SnGeSe2 (C2/m, #12), +2% uniaxial strain along [0001]
functional: B1WC
calculated band gap: 0.4 eV

Pd3Ni3GeSi5 (P4mm, #99)
functional: LDA (VWN)
calculated band gap: 0.0 eV

Ni5Pd2Zn (I4/mmm)
functional: PBEsol
calculated band gap: 0.0 eV

In2PSb (P-4m2, #115)
functional: HSEsol
calculated band gap: 0.0 eV

CoGaAl (P4_2/mmc, #131)
functional: PBEsol+DMFT
calculated band gap: 0.0 eV

IrN2 (P21/c), +0.5% uniaxial strain along [010]
functional: PBEsol
calculated band gap: 0.4 eV

Ag2AlFeCl6I2 (P1, #1), no spin
functional: PBEsol
calculated band gap: 0.0 eV

Mn3CoNi4 (P4/mmm, #123), -3% biaxial strain in the (001) plane
functional: PBEsol
calculated band gap: 0.0 eV